Simulation summary

When InZr$_2$CS$_2$ (P-3m1) is calculated with r2SCAN meta-GGA, the cell volume per atom is 19 Å^3/atom. When Tl$_2$GeO$_3$ (Cmc2$_1$) is calculated with HSE06 hybrid DFT, the cell volume per atom is 20 Å^3/atom. When TaTe2 (C2/m) is calculated with r²SCAN+D4, the cell volume per atom is 27 Å^3/atom. When UTaC$_2$ (P6$_3$/mmc) is calculated with r2SCAN meta-GGA, the cell volume per atom is 13 Å^3/atom. We ran r²SCAN+U on Ni$_2$O$_3$ (R-3) and found that its cell volume per atom is 9 Å^3/atom. We ran r2SCAN meta-GGA on Zn3BeO4 (I-42m) and found that its cell volume per atom is 10 Å^3/atom. We ran r2SCAN meta-GGA on Ba$_4$CuZn$_3$Si$_{19}$ (R3c) and found that its cell volume per atom is 21 Å^3/atom. When Sc$_3$MgNi$_4$ (R-3m) is calculated with r2SCAN meta-GGA, the cell volume per atom is 15 Å^3/atom.